Q: What does DLPNO-CCSD(T)/CBS//B3LYP-D4 plus ωB97M-V/SMD solvation with no outer waters and a literature proton hydration energy give for the aqueous equilibrium C5H9NO4 ⇌ C5H8NO4⁻ + H⁺ (ligand, in any protonation state: L-glutamate) (remark: the same calculation in ωB97M-V/SMD missed its lab check; the method's mean absolute error on like measurements is 3.2 log units)?
A: The acid dissociation constant (pKa) at 25 °C is 6.0.

Q: What does ωB97M-V/C-PCM//B3LYP-D4 with no outer waters and a literature proton hydration energy give for the acid dissociation HSO4⁻ ⇌ SO4²⁻ + H⁺ in aqueous solution (ligand, in any protonation state: sulfate) (remark: the same calculation in ωB97M-V/SMD missed its lab check)?
A: The acid dissociation constant (pKa) at 25 °C is 9.4.

Task: estimate the ωB97M-V/SMD//B3LYP-D4 with 12 explicit outer waters result for [AsO2(HO2)2]⁻ + H2O = [AsO2(HO2)2(OH)]²⁻ + H⁺ (aqueous) (ligand, in any protonation state: peroxide) (remark: this method missed its lab check; the method's mean absolute error on like measurements is 1.6 log units; a structure keeps a stray imaginary mode).
Answer: acid dissociation constant (pKa) at 25 °C 10.0 and standard Gibbs free energy change for the reaction at 25 °C 57.0 kJ/mol

Q: What does ωB97M-V/SMD//B3LYP-D4 with 12 explicit outer waters give for the aqueous equilibrium [Cu(C3H2O4)(H2O)2]⁻ ⇌ [Cu(C3H2O4)(OH)]²⁻ + H2O + H⁺ (ligand, in any protonation state: malonate) (remark: this method missed its lab check; the method's mean absolute error on like measurements is 1.6 log units)?
A: The acid dissociation constant (pKa) at 25 °C is 11.3 and the standard Gibbs free energy change for the reaction at 25 °C is 64.8 kJ/mol.

Task: estimate the ωB97M-V/SMD//B3LYP-D4 with no outer waters and a literature proton hydration energy result for the aqueous equilibrium [Pt(NH3)2(H2O)2]²⁺ ⇌ [Pt(NH3)2(OH)(H2O)]⁺ + H⁺ (remark: this method missed its lab check; the method's mean absolute error on like measurements is 4.1 log units).
Answer: acid dissociation constant (pKa) at 25 °C 1.4 and standard Gibbs free energy change for the reaction at 25 °C 8.2 kJ/mol

Q: What does PBE0-D3(BJ)/SMD//B3LYP-D4 with no outer waters and a literature proton hydration energy give for [Ti(OH)4(H2O)2](aq) ⇌ [TiO(OH)3]⁻(aq) + 2 H2O + H⁺(aq) (remark: the same calculation in ωB97M-V/SMD missed its lab check; the method's mean absolute error on like measurements is 4.1 log units)?
A: The acid dissociation constant (pKa) at 25 °C is 3.0.

Q: What does ωB97M-V/C-PCM//B3LYP-D4 with no outer waters and a literature proton hydration energy give for the loss of H⁺ from [AsO2(HO2)(OH)]⁻ to give [AsO3(HO2)]²⁻ in aqueous solution (ligand, in any protonation state: peroxide) (remark: the same calculation in ωB97M-V/SMD missed its lab check)?
A: The acid dissociation constant (pKa) at 25 °C is 14.2.

Task: estimate the PBE0-D3(BJ)/SMD//B3LYP-D4 with no outer waters and a literature proton hydration energy result for the aqueous equilibrium [Ag(C2H3N3)(H2O)2]⁺ ⇌ [Ag(C2H2N3)(H2O)] + H2O + H⁺ (ligand, in any protonation state: 1,2,4-triazole) (remark: the same calculation in ωB97M-V/SMD missed its lab check; the method's mean absolute error on like measurements is 4.1 log units).
Answer: acid dissociation constant (pKa) at 25 °C 8.6

Q: What does LC-ωPBE-D3(BJ)/SMD//B3LYP-D4 with no outer waters and a literature proton hydration energy give for the loss of H⁺ from [RuF4(H2O)2]⁻ to give [RuF4(OH)(H2O)]²⁻ in aqueous solution (remark: the same calculation in ωB97M-V/SMD missed its lab check; the method's mean absolute error on like measurements is 4.1 log units)?
A: The acid dissociation constant (pKa) at 25 °C is 12.7.

Task: estimate the PBE0-D3(BJ)/SMD//B3LYP-D4 with 12 explicit outer waters result for the loss of H⁺ from [MoO3(C2H4NO2)(H2O)]⁻ to give [MoO3(C2H4NO2)(OH)]²⁻ in aqueous solution (ligand, in any protonation state: glycinate) (remark: the same calculation in ωB97M-V/SMD missed its lab check; the method's mean absolute error on like measurements is 2.2 log units).
Answer: acid dissociation constant (pKa) at 25 °C 10.3

Q: What does ωB97M-V/C-PCM//B3LYP-D4 with no outer waters and a literature proton hydration energy give for [Ba(H2O)9]²⁺ = [Ba(OH)(H2O)7]⁺ + H2O + H⁺ (aqueous) (remark: the same calculation in ωB97M-V/SMD missed its lab check)?
A: The acid dissociation constant (pKa) at 25 °C is 15.3.

Task: estimate the ωB97M-V/SMD//B3LYP-D4 with 12 explicit outer waters plus a DLPNO-CCSD(T) correction found without them result for the aqueous-phase deprotonation step [Ge(OH)2(H2O)] → [Ge(OH)3]⁻ + H⁺ (remark: the same calculation in ωB97M-V/SMD missed its lab check; the method's mean absolute error on like measurements is 1.9 log units).
Answer: acid dissociation constant (pKa) at 25 °C 8.2

Q: What does PBE0-D3(BJ)/SMD//B3LYP-D4 with 12 explicit outer waters give for the aqueous-phase deprotonation step [Fe(C2H6O7P2)(OH)(H2O)3] → [Fe(C2H5O7P2)(OH)(H2O)3]⁻ + H⁺ (ligand, in any protonation state: 1-hydroxyethane-1,1-diphosphonate) (remark: the same calculation in ωB97M-V/SMD missed its lab check; the method's mean absolute error on like measurements is 2.2 log units)?
A: The acid dissociation constant (pKa) at 25 °C is 1.3.

Task: estimate the r²SCAN-D4/SMD//B3LYP-D4 with no outer waters and a literature proton hydration energy result for the aqueous equilibrium [LaF(H2O)8]²⁺ ⇌ [LaF(OH)(H2O)6]⁺ + H2O + H⁺ (remark: the same calculation in ωB97M-V/SMD missed its lab check; the method's mean absolute error on like measurements is 4.0 log units).
Answer: acid dissociation constant (pKa) at 25 °C 13.7

Task: estimate the LC-ωPBE-D3(BJ)/SMD//B3LYP-D4 with no outer waters and a literature proton hydration energy result for the ionization of [InF(H2O)5]²⁺ in water to H⁺ and the conjugate base [InF(OH)(H2O)4]⁺ (remark: the same calculation in ωB97M-V/SMD missed its lab check; the method's mean absolute error on like measurements is 4.1 log units).
Answer: acid dissociation constant (pKa) at 25 °C 3.4

Task: estimate the ωB97M-V/SMD//B3LYP-D4 with 12 explicit outer waters result for the aqueous-phase conversion of [Ni(C2H7O7P2)(H2O)5]⁺ to [Ni(C2H6O7P2)(H2O)4] with release of H2O and H⁺ (ligand, in any protonation state: 1-hydroxyethane-1,1-diphosphonate) (remark: this method missed its lab check; the method's mean absolute error on like measurements is 1.6 log units).
Answer: acid dissociation constant (pKa) at 25 °C -1.3 and standard Gibbs free energy change for the reaction at 25 °C -7.2 kJ/mol